Calculated properties

Crystal, Symmetry, Method, Remark, Result
InBPSb, P3m1, PBEsol, -, G_VRH 47.48 GPa; Hill Young's modulus EH 118.3 GPa; C11 145.1 GPa; C12 42.59 GPa; C13 29.82 GPa
Ti₂PtAl, I4/mmm, EAM (force field), doubtful: it relaxed to a cell whose proportions differ from the given one's by over 8%, G_VRH 30.63 GPa; Hill Young's modulus EH 84.84 GPa; C11 139.6 GPa; C12 105.1 GPa; C13 116.1 GPa; C33 159.6 GPa